Simulation summary

1. cubic cobalt (Co) (space group Fm-3m), Si solute atom at the (111) surface, unreconstructed, with the B step (close-packed, with a triangular microfacet), on the vicinal (332) surface with terraces 11.3 Å wide, one Si per 7.3 Å of step, with Si attached to the step as an adatom: DFT (PBEsol) magnetic moment of Si 0.1 μB